DD-PBE0 on HSE06 geometries gives Fe replacing Si in zinc-blende Si₀.₅Ge₀.₅ (an ordered alloy, charge 0, spin 2, about C3v symmetry, nucleus: Si with 4 Ge at 2.38 to 2.41 Å, 3.96 Å from the atom with the most spin, mean of 6 alike) a local spin population from Voronoi analysis of 0.031 electrons.